{"compound": "KOH", "space_group": "P21/c", "method": "HSE06 hybrid DFT", "theoretical E_g [eV]": 5.48}
{"compound": "HgAs2", "space_group": "P-3m1", "method": "HSE06 hybrid DFT", "theoretical E_g [eV]": 0.62}